Calculated properties

compound & system & method & remark & result \\
\hline
bare CoSi2(111), ending in a Si-Co-Si trilayer & ordered monolayer of the thiol C10H5F17S (R-SH → RS* + ½ H2, R = 1H,1H,2H,2H-perfluorodecyl), 3.28 molecules per nm², 2 per cell & rev-vdW-DF2 & - & number of tail bonds in the gauche conformation 0 per cell; average number of bonds to the surface 2 per molecule; mean S_ads–Si_surf bond length 2.21 Å; mean S_ads–Co_surf bond length 2.29 Å \\
BCl3/(2×2)-O/Pt(111) with a quarter monolayer of fcc-site O & adsorbed without dissociation, 0.94/nm² & r2SCAN+rVV10 & partly dissociated, with a bond stretched by over 18%; a bond of the surface opens & distortion energy of the surface on adsorption 2.26 eV; adsorbate strain energy (distortion/interaction analysis) 3.21 eV; ΔE_int of the deformed adsorbate and slab -7.35 eV; nonlocal vdW term of the adsorption energy -0.49 eV; zero-point energy change upon adsorption (ΔZPE) 0.02 eV; maximum harmonic frequency of the adsorbate 1250 cm-1 \\